{"formula": "LiSc2Cu", "sg": "F-43m, cubic", "xc": "DFT-r2SCAN", "modulus of elasticity in shear [GPa]": 21, "Young's modulus E [GPa]": 56}
{"formula": "(01-11) CaNb2O6 surface", "sg": "P-3, trigonal", "xc": "DFT-r2SCAN", "IP [eV]": 7.5}